rVV10 run on 1T-hafnium(IV) sulfide [P-3m1], 2D sheet, 2-layer slab finished: electron effective mass = 0.46 electron masses
DFT (PBE) run on Y2InAlO6 [R3] finished: electron effective mass = 0.42 electron masses
DFT (PBE) run on AlInGa2O6 [R3] finished: electron effective mass = 0.23 electron masses
DFT (r2SCAN) run on Sc3In2GaN6 [P3m1] finished: electron effective mass = 0.28 electron masses
mBJ run on Cd3Mg5S5Se3 [Cm] finished: electron effective mass = 0.30 electron masses
r²SCAN+D3(BJ) run on TiBrCl3 [P1] (remark: doubtful) finished: electron effective mass = 5.00 electron masses
PBE+D3(BJ) run on MoSSe [P63mc], sheet, 3 layers (remark: doubtful: the gap is so narrow that the bands may be inverted) finished: electron effective mass = 0.70 electron masses
DFT (LDA) run on anti-litharge cuprous iodide, 2D sheet, number of layers: 1 finished: electron effective mass = 0.33 electron masses